Calculated properties

crystal & symmetry & system & measured & method & remark & conduction band minimum below the vacuum level [eV] \\
\hline
SnSi2 & P3m1 & (11-20) surface, 6.2 Å film, hydrogen-capped & - & GGA-PBE & - & 3.2 \\
(001)-oriented SC16 gallium arsenide surface & Pa-3 & 10.6 Å thick film & GaAs (cubic, F-43m): electron affinity 4.07 eV & PW91 & - & 4.2 \\
In2S3 & R-3m & sheet, 3 layers & - & revPBE+D3 & - & 5.7 \\
BiSb & R3m & (11-20) surface, 6.7 Å film & - & HSE & doubtful: the step to a band edge, which was taken from another method's bands, may not hold here & 4.2 \\